First-principles data

Within r²SCAN+rVV10, a free-standing (01$\bar{1}$1) La$_{2}$O$_{3}$ slab (hexagonal, P-3m1) comprising 6 cation layers (3 NH$_{3}$ adsorbed per side per 55 Å², (2×1) surface unit cell, indices of the 3.9 × 3.9 × 6.1 Å bulk cell) (remark: not checked against measurements) is found to have a mean cation–anion bond length in cation layer 1 (numbered from the surface, average of the two faces) of 2.471 angstrom, a mean cation–anion bond length in cation layer 2 (numbered from the surface, average of the two faces) of 2.446 angstrom and a mean cation–anion bond length in cation layer 3 (numbered from the surface, average of the two faces) of 2.448 angstrom.

a free-standing (010) film of 6 cation layers cut from non-polar orthorhombic (Pbcn) ZrO2 (indexed on a 5.0 × 5.6 × 5.2 Å cell, with 1 H2O taken up on each face per 26 Å² cell) was studied in r²SCAN+rVV10 (remark: not checked against measurements; the Pbcn crystal isn't quite a minimum; it may have no barrier to the lower form; only metastable), where its mean cation–anion bond length in cation layer 1 (numbered from the surface, average of the two faces) equals 2.054 angstrom, its mean cation–anion bond length in cation layer 2 (numbered from the surface, average of the two faces) equals 2.095 angstrom and its mean cation–anion bond length in cation layer 3 (numbered from the surface, average of the two faces) equals 2.096 angstrom.

a Pbcn HfO$_{2}$ (100) slab in vacuum (6 cation layers) (indexing cell 4.9 × 5.7 × 5.2 Å, biaxial strain: -3%, adsorbates: none) was studied in r²SCAN+rVV10 (remark: not checked against measurements; it may have no barrier to the lower form; only metastable), where its average bond length in cation layer 1 from the surface with the higher vacuum level equals 2.052 angstrom, its average bond length in cation layer 2 from the surface with the higher vacuum level equals 2.124 angstrom, its average bond length in cation layer 3 from the surface with the higher vacuum level equals 2.084 angstrom, its average bond length in cation layer 4 from the surface with the higher vacuum level equals 2.085 angstrom, its average bond length in cation layer 5 from the surface with the higher vacuum level equals 2.137 angstrom and its average bond length in cation layer 6 from the surface with the higher vacuum level equals 2.066 angstrom.

a free-standing β-Ga$_{2}$O$_{3}$ (010) slab (C2/m phase) with 12 cation layers (pristine surface, indexed using lattice parameters 12.2, 3.0 and 5.8 Å) was studied in r²SCAN+rVV10 (remark: not checked against measurements), where its mean cation–anion bond length in cation layer 1 (numbered from the surface, average of the two faces) equals 1.922 angstrom, its mean cation–anion bond length in cation layer 2 (numbered from the surface, average of the two faces) equals 1.897 angstrom, its mean cation–anion bond length in cation layer 3 (numbered from the surface, average of the two faces) equals 1.930 angstrom, its mean cation–anion bond length in cation layer 4 (numbered from the surface, average of the two faces) equals 1.930 angstrom, its mean cation–anion bond length in cation layer 5 (numbered from the surface, average of the two faces) equals 1.930 angstrom and its mean cation–anion bond length in cation layer 6 (numbered from the surface, average of the two faces) equals 1.930 angstrom.